Simulation summary

| compound | case | functional | remark | result |
|---|---|---|---|---|
| borosilicate glass with four B to 15 Si (modelled as Si30B8O72) | reaction B-O + NH3 → B-NH2 + H-O of one molecule with one B-O bond, at one 1.36 Å bond picked as typical, with the attacked B bonded to 3 O, and the leaving O to 1 B and 1 Si at an angle of 125° to the bond, before the molecule comes | r2SCAN+rVV10 | the glass is a bond-switching model | Bader charge of the attacked B 2.42 e; Bader charge of the leaving O -1.61 e |
| a-SiBCN (8 at.% H, Si28B24N54C8H10 supercell) | reaction B-C + NH3 → B-NH2 + H-C of one molecule with one B-C bond, at one 1.55 Å bond picked as typical, with the attacked B bonded to 2 N and 1 C, and the leaving C to 2 B and 2 Si at angles of 99°, 111° and 118° to the bond, before the molecule comes | r2SCAN+rVV10 | the glass is a bond-switching model | Bader charge of the attacked B 2.18 e; Bader charge of the leaving C -2.74 e |
| borophosphosilicate glass with three B and two P to 14 Si (modelled as Si28B6P4O75) | reaction B-O + HCl → B-Cl + H-O of one molecule with one B-O bond, at one 1.36 Å bond picked as typical, with the attacked B bonded to 3 O, and the leaving O to 1 B and 1 Si at an angle of 137° to the bond, at the transition state | r2SCAN+rVV10 | the glass is a bond-switching model; the attacked bond doesn't fully break | Bader charge of the attacked B 2.43 e; Bader charge of the leaving O -1.56 e; Bader charge of the molecule's Cl -0.69 e; Bader charge of the transferred H 0.62 e |
| sp²-hybridized amorphous BN | reaction B-N + NH3 → B-NH2 + H-N of one molecule with one B-N bond, at one 1.51 Å bond picked for a low transition state and for a low product, with the attacked B bonded to 3 N, and the leaving N to 3 B at angles of 105° and 135° to the bond, at the transition state | r2SCAN+rVV10 | the glass is a bond-switching model; the highest of 2 saddles | Bader charge of the attacked B 2.28 e; Bader charge of the leaving N -2.11 e; Bader charge of the molecule's N -1.55 e; Bader charge of the transferred H 0.49 e |